{"formula": "InAu2Sr", "sg": "R-3m", "xc": "r2SCAN", "DOS at the Fermi level (SOC included) [per eV per atom]": 0.43}
{"formula": "Sn4AgPt3Ca2", "sg": "P-4m2", "xc": "r2SCAN", "DOS at the Fermi level (SOC included) [per eV per atom]": 0.40}
{"formula": "Zr2TaRu5B2", "sg": "P4/mbm", "xc": "r2SCAN", "DOS at the Fermi level (SOC included) [per eV per atom]": 0.26, "cohesive energy per atom with spin-orbit coupling (SOC) [eV/atom]": 6.88}
{"formula": "Al4Pd3Ir", "sg": "R3", "xc": "r2SCAN", "DOS at the Fermi level (SOC included) [per eV per atom]": 0.39}
{"formula": "Fe3CoPt6", "sg": "P21/m", "xc": "r2SCAN", "DOS at the Fermi level (SOC included) [per eV per atom]": 0.53, "cohesive energy per atom with spin-orbit coupling (SOC) [eV/atom]": 5.17}
{"formula": "CuPt14Mn", "sg": "P4/mmm", "xc": "r2SCAN", "DOS at the Fermi level (SOC included) [per eV per atom]": 1.08, "cohesive energy per atom with spin-orbit coupling (SOC) [eV/atom]": 5.11}
{"formula": "Mo5Ta", "sg": "C2/m", "xc": "r2SCAN", "DOS at the Fermi level (SOC included) [per eV per atom]": 0.47}
{"formula": "Pt4WV", "sg": "P4/mmm", "xc": "r2SCAN", "DOS at the Fermi level (SOC included) [per eV per atom]": 0.65, "cohesive energy per atom with spin-orbit coupling (SOC) [eV/atom]": 5.90}
{"formula": "Ni3Au2Zn4", "sg": "C2/m", "xc": "r2SCAN", "DOS at the Fermi level (SOC included) [per eV per atom]": 0.43}
{"formula": "Co2IrAl3", "sg": "P4/mmm", "xc": "r2SCAN", "DOS at the Fermi level (SOC included) [per eV per atom]": 0.21, "cohesive energy per atom with spin-orbit coupling (SOC) [eV/atom]": 5.10}
{"formula": "ScMgPtCu", "sg": "F-43m", "xc": "r2SCAN", "DOS at the Fermi level (SOC included) [per eV per atom]": 0.51, "cohesive energy per atom with spin-orbit coupling (SOC) [eV/atom]": 4.39}
{"formula": "Ga2AuPdSr", "sg": "P4/nmm", "xc": "r2SCAN", "DOS at the Fermi level (SOC included) [per eV per atom]": 0.38}